First-principles data

formula; space group; theory; result
La4In3Ge; Pmm2; DFT (r2SCAN); "NN In–Ge separation 2.84 Å; closest In–In contact distance 2.91 Å; NN La–Ge separation 3.26 Å; NN La–In separation 3.34 Å"
LaScO2S; P4mm; DFT (r2SCAN); "NN Sc–O separation 2.08 Å; NN La–O separation 2.43 Å; NN Sc–S separation 2.50 Å"
CeTa2VO8; C2/m; r2SCAN+U; "NN Ta–O separation 1.91 Å; NN V–O separation 1.99 Å; NN Ce–O separation 2.30 Å"
Ag3GeI2F6; C2/m; DFT (r2SCAN); "NN Ge–F separation 1.81 Å; NN Ag–F separation 2.59 Å; NN Ag–I separation 2.70 Å"
C19H14O3; P-1; r2SCAN+rVV10; "NN C–H separation 1.08 Å; NN C–O separation 1.22 Å; closest C–C contact distance 1.37 Å"
C8H7IO2Ru; P-1; r2SCAN+rVV10; "NN H–C separation 1.08 Å; NN C–O separation 1.15 Å; closest C–C contact distance 1.42 Å; NN Ru–C separation 1.86 Å; NN Ru–I separation 2.73 Å"
C6H6Cl2HgN2O; P-1; r2SCAN+rVV10; "NN O–H separation 0.98 Å; NN C–H separation 1.08 Å; NN C–N separation 1.28 Å; NN H–Cl separation 2.22 Å; NN Hg–N separation 2.37 Å; NN Hg–Cl separation 2.45 Å"
La4ScTe5; R-3m; r2SCAN+rVV10; "NN Sc–Te separation 2.99 Å; NN La–Te separation 3.21 Å"
TmHg; Pm-3m; DFT (r2SCAN); NN Tm–Hg separation 3.15 Å
LaRh6GeAs3; P-6m2; DFT (r2SCAN); "NN Rh–As separation 2.46 Å; NN Rh–Ge separation 2.51 Å; NN La–As separation 3.09 Å"
NbRuRhPd; Pmmm; DFT (r2SCAN); "NN Nb–Ru separation 2.71 Å; NN Rh–Pd separation 2.71 Å"
ThIrAl; P-62m; DFT (r2SCAN); "NN Ir–Al separation 2.64 Å; NN Th–Ir separation 2.99 Å"
NiIrCu2; C2/m; DFT (r2SCAN); "closest Cu–Cu contact distance 2.52 Å; NN Ni–Cu separation 2.55 Å; NN Ni–Ir separation 2.56 Å"
MnFe2(PO4)3; Pm; r2SCAN+U; "NN P–O separation 1.51 Å; NN Mn–O separation 1.86 Å; NN Fe–O separation 1.91 Å"
Mg15Si; P-6m2; DFT (r2SCAN); "NN Mg–Si separation 3.05 Å; closest Mg–Mg contact distance 3.08 Å"
CaPtAl2; R3m; DFT (r2SCAN); "NN Pt–Al separation 2.51 Å; NN Ca–Pt separation 2.95 Å"